{"compound": "monoclinic Ca5 O6 Sr1", "space_group": "C2/m", "method": "r2SCAN meta-GGA", "B_0 [GPa]": 112}
{"compound": "tetragonal C3 Hf8 N5", "space_group": "I4/mmm", "method": "r2SCAN meta-GGA", "B_0 [GPa]": 269}